- UAuSn [P6$_{3}$/mmc], (11-20) facet, t$_{film}$ = 5.0 Å: r2SCAN surface formation energy 0.9 J/m^2
- RbCl$_{2}$F [Cm], (010) facet, t$_{film}$ = 11.5 Å: HSE06 surface formation energy 0.1 J/m^2
- NiCu [C2/m], (001) facet, t$_{film}$ = 11.5 Å: r2SCAN (remark: doubtful: it includes the strain energy of another functional's geometry) surface formation energy 2.3 J/m^2
- Fe2Pd8Au [C2/m], (100) surface, 13.2 Å film: HSE06 (remark: doubtful: it includes the strain energy of another functional's geometry) surface formation energy 1.7 J/m^2
- Fe4Al3Si [P4/mmm], (110) surface, 6.0 Å film: r2SCAN (remark: doubtful: it includes the strain energy of another functional's geometry) surface formation energy 1.9 J/m^2
- Ta$_{2}$WMo$_{8}$ [C2/m], (001) facet, t$_{film}$ = 20.5 Å: MACE-MPA-0 (machine-learned potential) surface formation energy 3.4 J/m^2
- U$_{2}$PtC$_{2}$ [I4/mmm], (110) facet, t$_{film}$ = 7.4 Å: PBEsol surface formation energy 1.6 J/m^2
- rock salt SnTe, (11-20) facet, t$_{film}$ = 4.4 Å: vdW-DF2 (remark: doubtful: it includes the strain energy of another functional's geometry) surface formation energy 0.1 J/m^2
- BaPdNiZn [R3m], (11-20) facet, t$_{film}$ = 6.5 Å: HSE06 (remark: doubtful: it includes the strain energy of another functional's geometry) surface formation energy 0.8 J/m^2
- NiSbAs [Pmn2$_{1}$], (010) facet, t$_{film}$ = 9.8 Å: PBEsol surface formation energy 1.2 J/m^2
- Co$_{2}$AgAl$_{3}$ [P4/mmm], (110) facet, t$_{film}$ = 4.0 Å: MS-PBEl (remark: doubtful: it includes the strain energy of another functional's geometry) surface formation energy 1.8 J/m^2
- MoPt2Ge3 [Pmc21], (010) surface, 9.3 Å film: PBEsol surface formation energy 2.3 J/m^2
- Ge$_{2}$Si$_{2}$C [Imm2], (100) facet, t$_{film}$ = 7.1 Å: r2SCAN+rVV10 (remark: doubtful: it includes the strain energy of another functional's geometry) surface formation energy 1.4 J/m^2
- SrCa2Cu9 [C2/m], (100) surface, 8.4 Å film: optB88-vdW (remark: doubtful: it includes the strain energy of another functional's geometry) surface formation energy 1.2 J/m^2
- SrRuGe$_{3}$ [I4mm], (100) facet, t$_{film}$ = 6.6 Å: r2SCAN+SOC surface formation energy 0.9 J/m^2
- BaSr$_{2}$Au$_{6}$ [P6/mmm], (10-10) facet, t$_{film}$ = 21.4 Å: N12 (remark: doubtful: it includes the strain energy of another functional's geometry) surface formation energy 0.6 J/m^2
- HfZr$_{4}$Ag [P4/mmm], (110) facet, t$_{film}$ = 6.6 Å: r2SCAN+rVV10 surface formation energy 1.8 J/m^2
- Hf$_{4}$AuS$_{8}$ [F-43m], (001) facet, t$_{film}$ = 15.6 Å: PBEsol surface formation energy 0.4 J/m^2
- Ni$_{2}$CuGe$_{4}$ [R-3m], (0001) facet, t$_{film}$ = 16.2 Å: PBEsol surface formation energy 1.1 J/m^2
- ordered AlP$_{0.5}$As$_{0.25}$Sb$_{0.25}$ [P3m1], (11-20) facet, t$_{film}$ = 6.0 Å: r2SCAN surface formation energy 0.8 J/m^2
- CuGePS [R3m], (11-20) facet, t$_{film}$ = 7.5 Å: r2SCAN surface formation energy 0.7 J/m^2
- Hf6AlAs2 [P-62m], (10-10) surface, 18.8 Å film: PBEsol surface formation energy 1.9 J/m^2
- MnPt$_{7}$Si$_{2}$ [I4/mmm], (100) facet, t$_{film}$ = 5.9 Å: PBEsol (remark: not the ground state) surface formation energy 2.1 J/m^2
- Ta$_{2}$RuN$_{3}$ [P-62m], (10-10) facet, t$_{film}$ = 8.9 Å: WC (remark: doubtful: it includes the strain energy of another functional's geometry) surface formation energy 3.3 J/m^2